Crystal & Case & Functional & Remark & Base-10 logarithm of the limiting high-pressure rate constant k$_∞$ in cm³ molecule⁻¹ s⁻¹ at 100 °C & Base-10 logarithm of the limiting high-pressure rate constant k$_∞$ in cm³ molecule⁻¹ s⁻¹ at 200 °C & Base-10 logarithm of the limiting high-pressure rate constant k$_∞$ in cm³ molecule⁻¹ s⁻¹ at 300 °C & Base-10 logarithm of the limiting high-pressure rate constant k$_∞$ in cm³ molecule⁻¹ s⁻¹ at 400 °C \\
\hline
gas-phase protolysis Pt(MeCp)(CH3)3 + HCl → Pt(CH3)3Cl + MeCpH & MeCpH: 1-methylcyclopentadiene & transition-state theory with Eckart tunneling on PBE0-D3(BJ)//ωB97X-D3(BJ) & the same calculation in ωB97M-V missed its lab check on rates; a lower saddle may exist & -22.2 & -20.3 & -19.1 & -18.2 \\
gas-phase reaction Hf(N(CH3)2)3Cp + SiH3OH → Hf(N(CH3)2)3(OSiH3) + CpH & second reactant: a molecular model of a lone silanol, in its smallest model; surface modeled: silica & transition-state theory with Eckart tunneling on r2SCAN-D4//ωB97X-D3(BJ) & not checked against measurements & -19.2 & -18.4 & -17.9 & -17.5 \\
the gas-phase reaction SiCl(CH3)3 + cyclo[NHSiH2NHSiH2] → Si(CH3)3(NHSiH2NHSiH2Cl) & second reactant: a molecular model of a silazane ring of two Si; surface modeled: silicon nitride & transition-state theory with Eckart tunneling on ωB97M-V//ωB97X-D3(BJ) & not checked against measurements; a structure keeps a stray imaginary mode & -28.3 & -25.6 & -23.8 & -22.6 \\
formation of MoO$_2$(SiH$_2$Br)Br from MoO$_2$Br$_2$ and SiH$_2$ via gas-phase insertion & - & transition-state theory with Eckart tunneling on ωB97M-V//ωB97X-D3(BJ) & this method missed its lab check on rates; in ωB97M-V at 300 °C it's limited by collisions, so only an upper bound; overstated, as the saddle lies below the reactants; may be far slower at low pressure & -9.4 & -9.3 & -9.3 & -9.2 \\